Simulation summary

## monoclinic HfO2 (P21/c), C on O's site next to Mg on Hf's site, charge -1, spin 1/2, on the O site with 3 Hf at a mean 2.08 Å, about C1 symmetry, nucleus: Hf with 7 O at 2.03 to 2.23 Å, 3.08 Å from the atom with the most spin
r2SCAN on HSE06 geometries results
remark: this charge is never the stable one
Voronoi spin population of the atom: 0.015 electrons